Calculated properties

Task: estimate the DFT-r2SCAN result for Nb4Cu [Fmmm] (constrained to the Nb4Au lattice).
Answer: avg. NN distance r_NN 2.773 Å and average of the 14 shortest interatomic distances from the Cu site 2.959 Å

Task: estimate the r²SCAN+D3(BJ)-ATM result for Na2ScSbS4 [P2/m].
Answer: ΔH_f -1.46 eV per atom